Computed values

We ran AM05 on MnSe in I-4m2 and found that its largest spin moment on one atom is 4.115 μB.
When orthorhombic EuBrI in Pnma, #62 is calculated with PBEsol, the largest spin moment on one atom is 6.920 μB.